1. potassium silver bromide K3AgBr4 (space group Pm-3m, no. 221): r2SCAN meta-GGA (remark: doubtful: it includes the strain energy of another functional's geometry) energy of mixing from AgBr and KBr in the Fm-3m structure 64.37 meV/atom